[Boltzmann equation in r²SCAN] Cs2NaGaF6 (R-3m): relative coherence contribution to the lattice thermal conductivity at 300 K (r2SCAN) = 16.85 %, κ_ph anisotropy ratio (max/min, 300 K, r2SCAN-BTE) = 1.11, r2SCAN BTE phonon thermal conductivity κ_ph in the direction of poorest heat conduction at 300 K = 1.12 W m⁻¹ K⁻¹, mean phonon Γ/ω (r2SCAN, 300 K) = 4.6 %, orientation-averaged phonon thermal conductivity at 300 K from r²SCAN Boltzmann transport calculations = 1.20 W m⁻¹ K⁻¹
[Boltzmann equation in r²SCAN] BeGeAsP (Cc, #9): relative coherence contribution to the lattice thermal conductivity at 300 K (r2SCAN) = 0.10 %, κ_ph anisotropy ratio (max/min, 300 K, r2SCAN-BTE) = 1.10, r2SCAN BTE phonon thermal conductivity κ_ph in the direction of poorest heat conduction at 300 K = 46.07 W m⁻¹ K⁻¹, mean phonon Γ/ω (r2SCAN, 300 K) = 0.3 %, orientation-averaged phonon thermal conductivity at 300 K from r²SCAN Boltzmann transport calculations = 47.66 W m⁻¹ K⁻¹